Computed values

1. Sr2FeTiO6 (strontium iron titanium oxide) (Fm-3m, cubic): r²SCAN+U optical absorption per unit volume of a small spherical particle in water between 400 and 700 nm 4.7 μm²/μm³, optical absorption per unit volume of a small spherical particle in water between 700 and 1350 nm 23 μm²/μm³
2. ScGa2Al intermetallic (P4/mmm, tetragonal): r2SCAN optical absorption per unit volume of a small spherical particle in water between 400 and 700 nm 8.8 μm²/μm³, optical absorption per unit volume of a small spherical particle in water between 700 and 1350 nm 4.6 μm²/μm³
3. TaCuZn2 intermetallic (P4mm, tetragonal): r2SCAN optical absorption per unit volume of a small spherical particle in water between 400 and 700 nm 14 μm²/μm³, optical absorption per unit volume of a small spherical particle in water between 700 and 1350 nm 6.4 μm²/μm³
4. NiPdAg intermetallic (P4/nmm, tetragonal): r2SCAN optical absorption per unit volume of a small spherical particle in water between 400 and 700 nm 19 μm²/μm³, optical absorption per unit volume of a small spherical particle in water between 700 and 1350 nm 3.7 μm²/μm³
5. ZrCuZn intermetallic (P63/mmc, hexagonal): r2SCAN optical absorption per unit volume of a small spherical particle in water between 400 and 700 nm 15 μm²/μm³, optical absorption per unit volume of a small spherical particle in water between 700 and 1350 nm 3.9 μm²/μm³
6. La2Ag3AuAl4 intermetallic (P-4m2, tetragonal): r2SCAN optical absorption per unit volume of a small spherical particle in water between 400 and 700 nm 25 μm²/μm³, optical absorption per unit volume of a small spherical particle in water between 700 and 1350 nm 6.8 μm²/μm³
7. MgZrP (magnesium zirconium phosphide) (P4/nmm, tetragonal): r2SCAN optical absorption per unit volume of a small spherical particle in water between 400 and 700 nm 7.7 μm²/μm³, optical absorption per unit volume of a small spherical particle in water between 700 and 1350 nm 5.2 μm²/μm³
8. Ba4Pd3Ge (Pmm2): r2SCAN optical absorption per unit volume of a small spherical particle in water between 400 and 700 nm 18 μm²/μm³, optical absorption per unit volume of a small spherical particle in water between 700 and 1350 nm 7.1 μm²/μm³
9. PdZr6Cl15 (palladium zirconium chloride) (Im-3m, cubic): r²SCAN+rVV10 optical absorption per unit volume of a small spherical particle in water between 400 and 700 nm 11 μm²/μm³, optical absorption per unit volume of a small spherical particle in water between 700 and 1350 nm 5.0 μm²/μm³
10. AgIn4Sn intermetallic (Fddd, orthorhombic): r2SCAN optical absorption per unit volume of a small spherical particle in water between 400 and 700 nm 5.6 μm²/μm³, optical absorption per unit volume of a small spherical particle in water between 700 and 1350 nm 1.3 μm²/μm³
11. GdRhIn (P-62m): r2SCAN optical absorption per unit volume of a small spherical particle in water between 400 and 700 nm 16 μm²/μm³, optical absorption per unit volume of a small spherical particle in water between 700 and 1350 nm 6.8 μm²/μm³
12. BaSrMgAl (F-43m): r2SCAN optical absorption per unit volume of a small spherical particle in water between 400 and 700 nm 29 μm²/μm³, optical absorption per unit volume of a small spherical particle in water between 700 and 1350 nm 7.4 μm²/μm³
13. Sc2WB6 (P6/mmm): r2SCAN optical absorption per unit volume of a small spherical particle in water between 400 and 700 nm 15 μm²/μm³, optical absorption per unit volume of a small spherical particle in water between 700 and 1350 nm 4.9 μm²/μm³
14. Cs2RbZnF6 (cesium rubidium zinc fluoride) (Fm-3m, cubic): r2SCAN optical absorption per unit volume of a small spherical particle in water between 400 and 700 nm 9.2 μm²/μm³, optical absorption per unit volume of a small spherical particle in water between 700 and 1350 nm 3.5 μm²/μm³
15. Ag3Sn intermetallic (I4/mmm, tetragonal): r2SCAN optical absorption per unit volume of a small spherical particle in water between 400 and 700 nm 17 μm²/μm³, optical absorption per unit volume of a small spherical particle in water between 700 and 1350 nm 3.8 μm²/μm³
16. Lu3Pd4 (R-3): r2SCAN optical absorption per unit volume of a small spherical particle in water between 400 and 700 nm 24 μm²/μm³, optical absorption per unit volume of a small spherical particle in water between 700 and 1350 nm 5.1 μm²/μm³